Calculated properties

## PdAuNiSn [P3m1, no. 156], in the InAuNiSn lattice
GGA-PBEsol results
resistivity times mean free path, ρλ (in the basal plane): 12.52 10⁻¹⁶ Ω m²
resistivity times mean free path, ρλ (along c): 16.13 10⁻¹⁶ Ω m²

## LaNiGe2 [R-3m, no. 166]
r²SCAN results
resistivity times mean free path, ρλ (in the basal plane): 19.47 10⁻¹⁶ Ω m²
resistivity times mean free path, ρλ (along c): 19.48 10⁻¹⁶ Ω m²